Calculated properties

orthorhombic GeS / DFT (LDA) (remark: doubtful: it relaxed to a cell whose proportions differ from the given one's by over 8%) / energy relative to the rock-salt phase: -13.93 meV atom⁻¹